MoS2 (space group P6_3/mmc, no. 194), 2H structure, tensile strain applied along [2-1-10], other strain components free to relax
functional: r2SCAN+rVV10
remark: the structure may change to another form before the highest stress
gap between the layers (at 15.3% tensile strain): 3.035 Å
gap between the layers (at 15.6% tensile strain): 2.964 Å
gap between the layers (at 15.9% tensile strain): 2.926 Å
gap between the layers (at 16.2% tensile strain): 2.950 Å
gap between the layers (at 16.9% tensile strain): 2.965 Å
gap between the layers (at 17.5% tensile strain): 2.937 Å